Computed values

| crystal | space group | functional | Poisson's ratio (Voigt–Reuss–Hill average) | polycrystalline P-wave velocity [km s⁻¹] | transverse wave speed c_T in a polycrystalline solid [km s⁻¹] | elastic-constant Debye temperature T_D [K] |
|---|---|---|---|---|---|---|
| TaRu2In | Fm-3m, cubic | r2SCAN | 0.284 | 5.591 | 3.071 | 405.2 |